Simulation summary

We ran DSH on NiAs-type MgSe (space group P6₃/mmc, hexagonal) and found that its calculated smallest direct gap is 3.827 eV. In experiments on MgSe (zinc blende, F-43m), the band gap is 4.05 eV (300 K).